InGaZnO4 quenched into the amorphous state at 3 K ps⁻¹, O atom (bonded to 2 Ga and 1 Zn; 3.83 Å from the defect) at an O vacancy holding two H (charge 0; as two H on metals; the missing O was bonded to 2 In and 2 Zn; nearest metals In at 2.0 Å, Zn at 2.0 Å, Zn at 2.2 Å, In at 2.7 Å and Ga at 3.3 Å) by HSE06 on r²SCAN geometries (remark: such values missed their lab check; a learned potential made the glass) → oxygen-17 quadrupolar coupling C_Q 4.83 MHz
amorphous 1:3:6 indium-gallium-zinc oxide, O atom (bonded to 2 Ga and 1 Zn; 3.10 Å from the defect) at an O vacancy holding one H (charge -1; as H on metal; the missing O was bonded to 1 Ga and 3 Zn; nearest metals Zn at 1.5 Å, Ga at 1.7 Å, Zn at 2.0 Å, Zn at 2.3 Å and Ga at 3.4 Å) by HSE06 on r²SCAN geometries (remark: such values missed their lab check; a learned potential made the glass; metals trap two of the electrons, and in HSE06 such forms are almost never as stable as charge +1; the sign means little, as η is near 1) → oxygen-17 quadrupolar coupling C_Q 4.67 MHz
amorphous Ga-Zn oxide (Ga:Zn = 1:1), O atom (of a hydroxyl; neighbours Zn at 2.05 Å (which has 4 O), Ga at 2.08 Å (5 O), Zn at 2.15 Å (4 O); H at 0.978 Å; 0.98 Å from the defect) at interstitial H (charge +1; as a hydroxyl; nearest metals Zn at 2.4 Å, Ga at 2.4 Å, Zn at 2.4 Å, Ga at 2.6 Å and Zn at 3.0 Å) by r2SCAN (remark: such values missed their lab check; a learned potential made the glass) → oxygen-17 quadrupolar coupling C_Q -5.67 MHz, quadrupole asymmetry parameter η 0.28
amorphous Ga2O3, O atom (bonded to 3 Ga at 1.85 to 1.89 Å) (the lower in coupling of 2 such), defect-free, quenched sample 8 by r2SCAN (remark: such values missed their lab check; a learned potential made the glass) → oxygen-17 quadrupolar coupling C_Q 6.26 MHz, quadrupole asymmetry parameter η 0.39
amorphous GaZnO_x (Ga/Zn = 5/1), O atom (bonded to 2 Ga and 1 Zn; 2.57 Å from the defect) at an O vacancy with two H 2.7 and 4.2 Å away (charge +2; as one H on metal and a hydroxyl; the missing O was bonded to 3 Ga; the metals nearest to the vacant site are Ga at 2.0 Å, Ga at 2.1 Å, Ga at 2.4 Å, Ga at 2.8 Å and Ga at 3.4 Å) by LAK on r²SCAN geometries (remark: such values missed their lab check; a learned potential made the glass) → oxygen-17 quadrupolar coupling C_Q -5.12 MHz
amorphous InGaO_x (In/Ga = 2/1), O atom (bonded to 2 In and 1 Ga; 3.87 Å from the defect) at an O vacancy (charge 0; the missing O was bonded to 2 In and 1 Ga; nearest metals In at 1.9 Å, In at 2.1 Å, Ga at 2.2 Å, In at 3.6 Å and In at 3.6 Å) by HSE06 on r²SCAN geometries (remark: such values missed their lab check; a learned potential made the glass; it may ionize in a larger cell) → oxygen-17 quadrupolar coupling C_Q 3.91 MHz
amorphous GaZnO_x (Ga/Zn = 2/1), O atom (bonded to 3 Ga at 1.85 to 1.93 Å), defect-free, quenched sample 4 by HSE06 on r²SCAN geometries (remark: such values missed their lab check; a learned potential made the glass) → oxygen-17 quadrupolar coupling C_Q 5.30 MHz
amorphous GaZnO_x (Ga/Zn = 1/2), O atom (bonded to 1 Ga and 3 Zn; 3.91 Å from the defect) at an O vacancy (charge 0; the missing O was bonded to 3 Ga and 1 Zn; nearest metals Ga at 1.6 Å, Ga at 1.7 Å, Ga at 2.1 Å, Zn at 2.4 Å and Ga at 3.1 Å) by r2SCAN (remark: such values missed their lab check; a learned potential made the glass) → oxygen-17 quadrupolar coupling C_Q 2.49 MHz, quadrupole asymmetry parameter η 0.54
amorphous 1:2:1 indium-gallium-zinc oxide, O atom (bonded to 4 In; 2.87 Å from the defect) at an O vacancy (charge 0; the missing O was bonded to 2 In, 1 Ga and 1 Zn; nearest metals Zn at 1.7 Å, In at 2.1 Å, In at 2.1 Å, Ga at 2.5 Å and In at 3.3 Å) by LAK on r²SCAN geometries (remark: such values missed their lab check; a learned potential made the glass) → oxygen-17 quadrupolar coupling C_Q -2.28 MHz
amorphous In-Ga-Zn oxide (In:Ga:Zn = 2:1:3), O atom (bonded to 2 In and 2 Zn; 2.68 Å from the defect) at an O vacancy holding two H (charge 0; as two H on metals; the missing O was bonded to 1 Ga and 3 Zn; nearest metals Zn at 1.9 Å, Zn at 2.0 Å, Zn at 2.5 Å, Ga at 3.2 Å and Zn at 3.3 Å) by HSE06 on r²SCAN geometries (remark: such values missed their lab check; a learned potential made the glass) → oxygen-17 quadrupolar coupling C_Q 3.30 MHz
amorphous 1:4:1 indium-gallium-zinc oxide, O atom (bonded to 1 In and 2 Ga; 3.49 Å from the defect) at interstitial H (charge +1; as a hydroxyl; nearest metals Zn at 2.4 Å, In at 2.7 Å, In at 2.8 Å, Zn at 2.9 Å and Ga at 3.2 Å) by LAK on r²SCAN geometries (remark: such values missed their lab check; a learned potential made the glass) → oxygen-17 quadrupolar coupling C_Q 4.45 MHz
amorphous 2:1:1 indium-gallium-zinc oxide, O atom (bonded to 1 In, 1 Ga and 1 Zn; 2.76 Å from the defect) at an O vacancy holding one H (charge -1; as H on metal; the missing O was bonded to 1 In, 1 Ga and 1 Zn; nearest metals Zn at 1.5 Å, Ga at 1.8 Å, In at 2.0 Å, Ga at 2.7 Å and Zn at 3.5 Å) by HSE06 on r²SCAN geometries (remark: such values missed their lab check; a learned potential made the glass; the structure isn't a minimum in HSE06; it may ionize in a larger cell; metals trap two of the electrons, and in HSE06 such forms are almost never as stable as charge +1) → oxygen-17 quadrupolar coupling C_Q 4.07 MHz
amorphous InZnO_x (In/Zn = 2/1), O atom (bonded to 3 In and 1 Zn; 3.09 Å from the defect) at an O vacancy (charge +2; the missing O was bonded to 3 In; nearest metals In at 2.4 Å, In at 2.5 Å, Zn at 2.8 Å, In at 3.2 Å and In at 3.4 Å) by HSE06 on r²SCAN geometries (remark: such values missed their lab check; a learned potential made the glass) → oxygen-17 quadrupolar coupling C_Q -3.23 MHz
amorphous 4:1:1 indium-gallium-zinc oxide, O atom (bonded to 3 In; to 4 In without the defect; 3.20 Å from the defect) at an O vacancy holding two H (charge +2; as one H on metal and a hydroxyl; the missing O was bonded to 3 In; nearest metals In at 2.1 Å, In at 2.1 Å, In at 2.2 Å, In at 3.0 Å and In at 3.5 Å) by HSE06 on r²SCAN geometries (remark: such values missed their lab check; a learned potential made the glass; the structure isn't a minimum in HSE06) → oxygen-17 quadrupolar coupling C_Q 4.04 MHz
amorphous In-Ga oxide (In:Ga = 1:2), O atom (bonded to 3 In and 1 Ga; 3.26 Å from the defect) at an O vacancy holding two H (charge +2; as one H on metal and a hydroxyl; the missing O was bonded to 2 In and 1 Ga; nearest metals Ga at 1.9 Å, In at 2.3 Å, In at 2.4 Å, In at 3.4 Å and Ga at 3.5 Å) by r2SCAN (remark: such values missed their lab check; a learned potential made the glass; includes a lasting rearrangement of the glass) → oxygen-17 quadrupolar coupling C_Q 2.74 MHz, quadrupole asymmetry parameter η 0.63
amorphous In-Ga oxide (In:Ga = 1:1), O atom (bonded to 3 Ga; 3.95 Å from the defect) at an O vacancy holding two H (charge +2; as one H on metal and a hydroxyl; the missing O was bonded to 2 In and 2 Ga; nearest metals Ga at 2.0 Å, In at 2.3 Å, Ga at 2.3 Å, In at 3.0 Å and In at 3.3 Å) by r2SCAN (remark: such values missed their lab check; a learned potential made the glass) → oxygen-17 quadrupolar coupling C_Q 5.62 MHz, quadrupole asymmetry parameter η 0.37
amorphous InGaO_x (In/Ga = 1/5), O atom (bonded to 1 In and 2 Ga at 1.84 to 2.09 Å), defect-free, quenched sample 3 by r2SCAN (remark: such values missed their lab check; a learned potential made the glass) → oxygen-17 quadrupolar coupling C_Q 4.81 MHz, quadrupole asymmetry parameter η 0.33
amorphous 2:3:1 indium-gallium-zinc oxide, O atom (neighbours In at 2.08 Å (which has 5 O), In at 2.08 Å (6 O), Zn at 2.15 Å (5 O), In at 2.50 Å (5 O); 3.76 Å from the defect) at an O vacancy (charge 0; the missing O was bonded to 3 In and 1 Ga; nearest metals In at 1.7 Å, In at 2.3 Å, Ga at 2.5 Å, Ga at 2.8 Å and In at 2.8 Å) by LAK on r²SCAN geometries (remark: such values missed their lab check; a learned potential made the glass) → oxygen-17 quadrupolar coupling C_Q 3.06 MHz, quadrupole asymmetry parameter η 0.73
amorphous InZnO_x (In/Zn = 1/5), O atom (bonded to 4 Zn; 2.55 Å from the defect) at an O vacancy (charge +2; the missing O was bonded to 1 In and 3 Zn; nearest metals Zn at 2.4 Å, Zn at 2.5 Å, Zn at 2.7 Å, Zn at 3.1 Å and In at 3.1 Å) by r2SCAN (remark: such values missed their lab check; a learned potential made the glass; includes a lasting rearrangement of the glass) → oxygen-17 quadrupolar coupling C_Q -2.23 MHz, quadrupole asymmetry parameter η 0.58
amorphous InZnO_x (In/Zn = 5/1), O atom (bonded to 1 In and 3 Zn at 1.91 to 2.26 Å), defect-free, quenched sample 3 by r2SCAN (remark: such values missed their lab check; a learned potential made the glass) → oxygen-17 quadrupolar coupling C_Q -2.78 MHz, quadrupole asymmetry parameter η 0.66
amorphous In-Ga-Zn oxide (In:Ga:Zn = 10:1:1), O atom (bonded to 3 In; 2.96 Å from the defect) at two interstitial H from a split H2 (charge 0; as one H on metal and a hydroxyl; the metals nearest to either H are In at 1.9 Å, In at 2.0 Å, In at 2.5 Å, In at 2.6 Å and In at 2.7 Å) by r2SCAN (remark: such values missed their lab check; a learned potential made the glass) → oxygen-17 quadrupolar coupling C_Q 3.64 MHz, quadrupole asymmetry parameter η 0.57
amorphous 3:2:1 indium-gallium-zinc oxide, O atom (bonded to 2 In and 1 Ga at 1.82 to 2.20 Å), defect-free, quenched sample 5 by HSE06 on r²SCAN geometries (remark: such values missed their lab check; a learned potential made the glass; the sign means little, as η is near 1) → oxygen-17 quadrupolar coupling C_Q 4.43 MHz
amorphous 3:1:1 indium-gallium-zinc oxide, O atom (bonded to 2 In and 1 Zn; 2.22 Å from the defect) at an O vacancy (charge +2; the missing O was bonded to 2 In and 2 Zn; nearest metals Zn at 2.1 Å, In at 2.2 Å, In at 2.4 Å, Zn at 3.1 Å and In at 3.8 Å) by LAK on r²SCAN geometries (remark: such values missed their lab check; a learned potential made the glass) → oxygen-17 quadrupolar coupling C_Q 5.34 MHz
amorphous In-Zn oxide (In:Zn = 1:3), O atom (bonded to 1 In and 3 Zn at 1.94 to 2.11 Å), defect-free, quenched sample 5 by HSE06 on r²SCAN geometries (remark: such values missed their lab check; a learned potential made the glass) → oxygen-17 quadrupolar coupling C_Q 0.76 MHz